DFT results

r2SCAN+U gives Tl2Co(H2P2O7)2·2H2O (P-1) an effective density of valence states at 300 K of 8.6e+20 per cm³, a distance to the next valence band of its spin of 0.04 eV and a distance to the valence top of the other spin of 0.57 eV. r2SCAN meta-GGA predicts that C6Cs2FeLiN6 (Fm-3m) has an effective density of valence states at 300 K of 3.2e+20 per cm³, a distance to the next valence band of its spin of 0.01 eV and a distance to the valence top of the other spin of 0.60 eV.